{"formula": "HfCoGe", "sg": "P4/nmm", "case": "neutral Ge vacancy, 24-atom cell, from the pure elements", "xc": "r²SCAN", "formation energy E_f [eV]": 3.5}
{"formula": "ScGaAlN3", "sg": "Cmc21", "case": "neutral N vacancy (next to 2 Al and 2 Ga), 24-atom cell, from the pure elements", "xc": "PET-MAD-S 1.6 (machine-learned potential)", "formation energy E_f [eV]": 3.8}
{"formula": "Au5Zn4Ge", "sg": "P4/mmm", "case": "neutral Au-on-Zn antisite (next to 8 Au, 1 Ge and 5 Zn), 40-atom cell, from the pure elements", "xc": "r²SCAN", "formation energy E_f [eV]": 0.3}
{"formula": "Au-Ag-In compound AuAgIn", "sg": "P3m1, no. 156", "case": "neutral Au vacancy (V_Au) (site 4 of 4), pure-element reservoirs, 48-atom supercell", "xc": "r²SCAN", "formation energy E_f [eV]": 0.4}
{"formula": "TaWGe2Si2", "sg": "P4/mmm, no. 123", "case": "neutral Si on the Ge site (Si_Ge), pure-element reservoirs, 24-atom supercell", "xc": "PET-MAD-S 1.6 (machine-learned potential)", "formation energy E_f [eV]": -0.5}
{"formula": "La-Fe-Al compound LaFeAl11", "sg": "P-1, no. 2", "case": "neutral Al self-interstitial (Al_i), pure-element reservoirs, 26-atom supercell", "xc": "rSCAN", "remark": "doubtful: it includes the strain energy of another functional's geometry", "formation energy E_f [eV]": 2.5}
{"formula": "Sr2Pd3AlSi4 (strontium palladium aluminum silicide)", "sg": "P-4m2, no. 115", "case": "neutral Al self-interstitial (Al_i), pure-element reservoirs, 30-atom supercell", "xc": "GGA-PBEsol", "remark": "doubtful: the cell, or its vacuum, may be too small for this result", "formation energy E_f [eV]": 1.7}
{"formula": "Ga3PAs2", "sg": "C222_1, no. 20", "case": "neutral As on the P site (As_P), pure-element reservoirs, 24-atom supercell", "xc": "LDA", "remark": "doubtful: it includes the strain energy of another functional's geometry", "formation energy E_f [eV]": 0.1}
{"formula": "In3Ga5Se6S2", "sg": "P3m1, no. 156", "case": "neutral interstitial Li (Li_i), pure-element reservoirs, 48-atom supercell", "xc": "PET-OMAD-S+D3(BJ) (machine-learned potential)", "formation energy E_f [eV]": -1.2}
{"formula": "ZrTi4NbN6", "sg": "P3m1", "case": "neutral O interstitial, 48-atom cell, from the pure elements", "xc": "GAM", "remark": "doubtful: it includes the strain energy of another functional's geometry", "formation energy E_f [eV]": 2.0}
{"formula": "Cd5ZnS2Se4", "sg": "Cm, no. 8", "case": "neutral S self-interstitial (S_i), pure-element reservoirs, 36-atom supercell", "xc": "r²SCAN+D3(BJ)-ATM", "formation energy E_f [eV]": 1.0}
{"formula": "Sc-Pt-Zn compound ScPt2Zn", "sg": "I4/mmm, no. 139", "case": "neutral Sc vacancy (V_Sc), pure-element reservoirs, 32-atom supercell", "xc": "PET-OMat-S (machine-learned potential)", "formation energy E_f [eV]": 3.4}
{"formula": "Cd6S5Se", "sg": "C2, no. 5", "case": "neutral S vacancy (V_S) (site 1 of 3), pure-element reservoirs, 36-atom supercell", "xc": "MACE-MPA-0 (machine-learned potential)", "formation energy E_f [eV]": 2.6}
{"formula": "ZrGe2Si3N8", "sg": "Imm2, no. 44", "case": "neutral N vacancy (V_N) (next to 1 Ge, 2 Si and 1 Zr), pure-element reservoirs, 28-atom supercell", "xc": "SevenNet-l3i5 (machine-learned potential)", "formation energy E_f [eV]": 2.1}
{"formula": "Pt-Cu-Zn compound Pt2CuZn", "sg": "R-3m, no. 166", "case": "neutral Cu vacancy (V_Cu), pure-element reservoirs, 36-atom supercell", "xc": "WC", "remark": "doubtful: it includes the strain energy of another functional's geometry", "formation energy E_f [eV]": 1.3}
{"formula": "Ir3Cu", "sg": "C2/m", "case": "neutral Cu-on-Ir antisite (next to 4 Cu and 8 Ir), 36-atom cell, Ir-rich", "xc": "HSE", "remark": "doubtful: it includes the strain energy of another functional's geometry", "formation energy E_f [eV]": 0.2}
{"formula": "ZrPt6Ag", "sg": "P4/mmm", "case": "neutral Pt vacancy (next to 4 Ag and 8 Pt), 32-atom cell, from the pure elements", "xc": "LDA", "remark": "doubtful: it includes the strain energy of another functional's geometry", "formation energy E_f [eV]": 1.9}
{"formula": "Nb6CP2", "sg": "C2/m, no. 12", "case": "neutral Nb vacancy (V_Nb) (15-fold site), pure-element reservoirs, 27-atom supercell", "xc": "r²SCAN-L", "remark": "doubtful: it includes the strain energy of another functional's geometry", "formation energy E_f [eV]": 2.6}
{"formula": "Ba3Ti2InO9 (barium titanium indium oxide)", "sg": "P-3m1, no. 164", "case": "neutral Ba self-interstitial (Ba_i), pure-element reservoirs, 30-atom supercell", "xc": "GGA-PBEsol", "formation energy E_f [eV]": 2.0}
{"formula": "SrCa2Au", "sg": "P4/mmm", "case": "neutral Sr vacancy, 32-atom cell, from the pure elements", "xc": "r²SCAN+SOC", "formation energy E_f [eV]": 0.5}
{"formula": "Pd-Ni-Ag-Sn compound Pd3Ni3Ag2Sn4", "sg": "P2/m, no. 10", "case": "neutral Ni vacancy (V_Ni) (11-fold site), pure-element reservoirs, 24-atom supercell", "xc": "PET-OMat-S (machine-learned potential)", "formation energy E_f [eV]": -0.1}
{"formula": "Y2GeCl2", "sg": "R-3m, no. 166", "case": "neutral Cl on the Ge site (Cl_Ge), pure-element reservoirs, 35-atom supercell", "xc": "HSE06+D3(BJ)", "remark": "doubtful: it includes the strain energy of another functional's geometry", "formation energy E_f [eV]": -1.1}
{"formula": "Fe15Pd", "sg": "Pm-3m", "case": "neutral Pd-on-Fe antisite (site 4 of 4), 32-atom cell, Fe-rich", "xc": "GGA-PBEsol", "formation energy E_f [eV]": -0.1}
{"formula": "Y2CuSe (yttrium copper selenide)", "sg": "P2_1/m, no. 11", "case": "neutral Y self-interstitial (Y_i), pure-element reservoirs, 32-atom supercell", "xc": "GGA-PBEsol", "formation energy E_f [eV]": 3.4}